First-principles data

1. MnNi (P4/mmm), on the lattice of MnPd: GGA-PBEsol calculated E$_{g}$ 0.00 eV; vs observed: unstrained MnNi (L1_0, P4/mmm): band gap 0 eV (a metal, no gap)